Computed values

formula & space group & system & method & remark & result \\
\hline
MgHfPd2 & Fm-3m & - & r²SCAN & without LO-TO splitting & top zone-centre optical mode 264 cm⁻¹ \\
ZrAuAl & P63/mmc & -1.5% uniaxial strain along [11-20] & PET-OMAD-S (machine-learned potential) & without LO-TO splitting & top zone-centre optical mode 337 cm⁻¹ \\
Ti3Ge & Cmcm, no. 63 & - & HSE06 & - & average DOS within approximately ±0.2 eV of the Fermi level 0.428 states/eV per atom \\
GeSi2 & I-4m2 & -1% biaxial strain in the (001) plane & r²SCAN & - & (001) out-of-plane strain 0.725 % \\